clean m-ZrO2(-111), surface Zr atom (bonded to 6 O, and to Cl of the adsorbate; 1.4 Å below the adsorbate-free surface's top heavy atom) beside intact adsorbed SiH2Cl2, coverage 0.75 per nm² by r2SCAN ΔSCF on r2SCAN+rVV10 geometries (remark: its lab check passed, but had no case like this; its calibration, in a metal, may not carry over; at best metastable, as a reacted form is lower; less sure for a transition metal in a compound) => Zr 3d5/2 binding energy (referenced to the vacuum level of the adsorbate-free surface, calibrated to one measured line) 186.83 eV